Crystal	Space group	Case	Theory	Remark	Result
gas-phase reaction AgI → Ag + I	-	-	a collision-limit estimate on ωB97M-V//PBE0-D3(BJ)	not checked against measurements	log10(k∞,max/s⁻¹) at 200 °C -11.7; log10(k∞,max/s⁻¹) at 300 °C -7.2; log10(k∞,max/s⁻¹) at 400 °C -4.0
(111) surface of iridium with 25% of its fcc hollows occupied by oxygen in a 2×2 superstructure	-	intact adsorbed Mo(CO)6, coverage 0.98 per nm²	r2SCAN on r2SCAN+rVV10 geometries	partly dissociated, with a bond stretched by over 18%; at best metastable, as a reacted form is lower; a bond of the surface opens	work function (WF) of the surface with the adsorbed species 5.21 eV
alpha-gallium mononitride	-	titanium at an interstitial site ($\mathrm{Ti_{i}}$), charge +1, spin 3/2, about C3v symmetry, nucleus: Ga with 4 N at 1.84 to 2.05 Å and 1 Ti at 2.34 Å, 2.34 Å from the atom with the most spin, mean of 3 alike	HSE06	the ground state is unsure	⁶⁹Ga quadrupole coupling constant -57.1 MHz; quadrupole asymmetry parameter 0.06; ∫(ρ↑ − ρ↓) dV over the atom's Voronoi cell 0.059 electrons; l = 0 projected spin population in the atom's PAW sphere 0.009 electrons; atomic p spin population ρ$_p$ (PAW sphere) 0.019 electrons; d-projected spin magnetization within the atom's PAW sphere 0.020 electrons
atomic Sc adsorbed on Al/Sc-terminated Al3Sc(111)	-	-	RPBE//rev-vdW-DF2	the same calculation in rev-vdW-DF2 missed its lab check	formation energy with respect to Sc(s) 0.41 eV
dissociative electron capture by gaseous GeHCl$_2$ to give GeCl$_2$ + H⁻	-	-	B2GP-PLYP-D3(BJ)//ωB97X-D3(BJ)	not checked against measurements	thermodynamic threshold energy at 0 K 0.73 eV
OH-terminated α-cristobalite SiO$_2$(101) bearing 4.9 single Si–OH groups per square nanometer	-	N atom (in C4H11N2, which has no bond to the surface; bonded to H and 2 C; donating an H bond to O; N-C 1.32 to 1.46 Å) of reacted N,N'-dimethylacetamidine (turned into C4H11N2 (with H from the slab, with no bond to the surface)), coverage 0.61 per nm²	HSE06 ΔSCF on r2SCAN+rVV10 geometries	its lab check passed, but had no case like this; other products may be lower	N 1s core-electron binding energy (CEBE) from the adsorbate-free substrate's vacuum level on a scale anchored to one measured line 405.86 eV
a parallel bilayer of MoSe2 midway between AbA BcB and AbA CaC stacking	-	under a vertical pressure of 1 GPa, sites lettered from the bottom, anions in capitals	rev-vdW-DF2	not checked against measurements; sensitive to the choice of valence shells	generalised stacking-fault enthalpy measured from the AbA BcB registry 24.30 meV per unit cell; interlayer distance between facing atomic planes 3.152 Å
gas-phase dissociative electron attachment e⁻ + InMe2(OSiMe3) → InMe2 + OSiMe3⁻	-	-	r2SCAN-D4//ωB97X-D3(BJ)	not checked against measurements	thermodynamic threshold energy at 0 K 1.22 eV
bare TiN(100) versus amorphous Si3N4 with 4.3 NH2 and 4.3 NH per nm²	-	initial uptake of tricarbonyl(trimethylenemethane)ruthenium after the inhibitor ethanol (100 Pa; a layer with a one-molecule gap in each cell wherever it stays), precursor at 10 Pa	transition-state theory on optB88-vdW//r2SCAN+rVV10 (no better than guessing on published processes)	r2SCAN+rVV10 missed its lab check on sticking probabilities; first steps on ideal surfaces, not a film's selectivity; one patch of a glass that a learned potential made; the limits are for a further step that takes 1 s or no time; the slab has a lower form; this approach missed its lab check on selectivity; uptake on Si3N4 is rough; uptake on TiN(100) may be too low	lower limit of the base-10 logarithm of the rate of uptake on TiN(100) relative to that on Si$_3$N$_4$ at 150 °C -21.2; lower limit of the base-10 logarithm of the rate of uptake on TiN(100) relative to that on Si$_3$N$_4$ at 250 °C -19.6; lower limit of the base-10 logarithm of the rate of uptake on TiN(100) relative to that on Si$_3$N$_4$ at 350 °C -18.6; upper limit of log10 of the uptake rate on TiN(100) over that on Si$_3$N$_4$ at 150 °C -7.3; upper limit of log10 of the uptake rate on TiN(100) over that on Si$_3$N$_4$ at 250 °C -4.9; upper limit of log10 of the uptake rate on TiN(100) over that on Si$_3$N$_4$ at 350 °C -4.4
antiparallel bilayer of HfS2 on GaS midway between AbbA BaC and AbbA CbA stacking	-	sites lettered from the bottom, anions in capitals, strained to a common lattice	optB86b-vdW	not checked against measurements; sensitive to the choice of valence shells	ΔE$_{stack}$ w.r.t. AbbA BaC 6.04 meV per unit cell; interlayer distance between facing atomic planes 3.161 Å
gaseous bis(ethylcyclopentadienyl)magnesium (Mg(EtCp)2)	-	C atom (bonded to 2 H and 2 C; one of 2 alike), isolated molecule	RPBE ΔSCF on r2SCAN+rVV10 geometries	its lab check passed, but lacked some of these elements	carbon 1s ionisation energy referred to the vacuum level and calibrated against one measured line 290.46 eV; XPS chemical shift of C 1s vs. C bonded to 4 H in CH$_4$(g) -0.38 eV
amorphous In-Ga-Zn-O (In:Ga:Zn = 2:1:1)	-	Ga atom (bonded to 4 O; 3.41 Å from the defect) at an O vacancy (charge 0; the missing O was bonded to 2 In and 2 Zn; nearest metals Zn at 1.6 Å, Zn at 1.9 Å, In at 2.1 Å, In at 2.5 Å and Ga at 3.4 Å)	r2SCAN	not checked against measurements; a learned potential made the glass; with the core hole its sign may differ	initial-state ΔBE(Ga 1s) vs. the Ga mean in the defect-free film -0.28 eV; Ga 1s BE shift (initial state only, same atom, defective minus pristine) 0.03 eV
otherwise H-covered Si(110)	-	band of the wag of H bonded to two Si (one mode per cell) at the reacting site after the step Si2H5* → SiH* + SiH4(g) (at two bonded surface atoms (Si-Si2H5 and Si-H)), 1.3 nm² cell	r2SCAN+rVV10	the product may have lower forms	vibrational frequency in the harmonic approximation 705 cm⁻¹; ν̃_harm with H replaced by ²H 509 cm⁻¹
reaction HF + Si(OH)(OSiH$_3$)(NHSiH$_3$)$_2$ → SiH$_3$(NH$_2$) + SiF(OH)(OSiH$_3$)(NHSiH$_3$) in aqueous solution	-	undissociated molecules at 1 mol/L in pure water, no explicit solvent	PBE0-D3(BJ)/SMD//B3LYP-D4	checked against only a few measurements; the continuum hydrates HF too weakly	G(products) − G(reactants) at 25 °C -64.3 kJ/mol
Ca$_2$SnGe$_2$	P4/mbm, No. 127	r2SCAN structure	HSE06	-	a-axis ρ₀λ figure of merit in the constant-mean-free-path approximation 17.2 ×10⁻¹⁶ Ω m²; ρλ along the c axis at constant λ 25.9 ×10⁻¹⁶ Ω m²; resistivity times electron mean free path (same λ for all states, from the directional mean of the conductivity) 19.3 ×10⁻¹⁶ Ω m²
amorphous In-Ga-Zn-O (In:Ga:Zn = 4:2:3)	-	O atom (bonded to 2 In and 2 Zn; 3.10 Å from the defect) at an O vacancy (charge 0; the missing O was bonded to 2 In and 1 Ga; nearest metals Ga at 1.4 Å, In at 1.8 Å, In at 2.3 Å, Zn at 2.7 Å and Zn at 3.4 Å)	HSE06 on r2SCAN geometries	such values missed their lab check; a learned potential made the glass	oxygen-17 quadrupolar coupling C_Q -2.00 MHz